DFT results

Formula  Case  Theory  Remark  Core-level Zn 2p3/2 binding-energy shift (relative to the substrate's own line) [eV]
InGaZnO4 (amorphous, bare surface)  surface Zn atom (bonded to 3 O, and to As of the adsorbate; 1.6 Å below the adsorbate-free surface's top heavy atom) beside intact adsorbed AsH3, coverage 0.86 per nm²  PBEsol ΔSCF on r²SCAN+rVV10 geometries  its lab check passed, but had no case like this; one small patch, and a learned potential made the glass  0.56
clean wz-ZnO(10-10) surface  surface Zn atom (bonded to 4 O; 0.8 Å below the surface's top heavy atom; one of 8 alike)  HSE06 ΔSCF on r²SCAN+rVV10 geometries  -  -0.36